DFT results

rSCAN predicts that RuIr2Si6 (I4/mmm) (on the lattice of RuCo2Si6) has a near-Fermi-level density of states (DOS, window half-width ≈ 0.2 eV) of 0.323 states/eV per atom.